Computed values

| crystal | system | theory | remark | Hirshfeld partial charge on selenium [e] | Se Hirshfeld spin population |
|---|---|---|---|---|---|
| gaseous SeMe(tBu)⁻ | doublet, in loosely held pieces, anion of: (tert-butyl)(methyl)selenium | ωB97X-D3(BJ) | the ion is at best metastable | -0.64 | 0.01 |